Simulation summary

F-doped Au Σ5 (210)[001] symmetric tilt grain boundary (fcc) (one solute atom per 0.76 nm²) was studied in GGA-PBEsol (remark: the same calculation in r2SCAN missed its lab check), where its segregation energy from a substitutional site in bulk Au (negative if bound) (most stable site) equals -0.46 eV.